Calculated properties

When Y$_{4}$CoCuPd intermetallic [P2/m] is calculated with vdW-DF-cx (remark: doubtful: it includes the strain energy of another functional's geometry), the E$_{form}$ is -0.30 eV atom⁻¹.